According to r²SCAN+rVV10//rev-vdW-DF2, Ru(OH)* → Ru* + OH* on the Ru(101̄5) surface (remark: this method puts whole depositions too far uphill) has a ΔE of reaction with adsorbates at infinite separation of -0.05 eV.